Calculated properties

compound & space group & system & method & ionization energy [eV] \\
\hline
ZnTe & - & (10-10) film, about 11 Å thick, with S for the outermost Te & GGA-PBEsol & 5.42 \\
CuPt-ordered GaP0.5As0.5 (11-20) surface & - & 11.8 Å thick film & TPSS & 5.09 \\
aluminum chloride & - & atomically thin sheet & DFT-LDA & 8.09 \\
ordered Sn0.25Si0.75 (100) surface & Pmn2_1 & 8.1 Å layer with hydrogen surface passivation & BLYP & 4.52 \\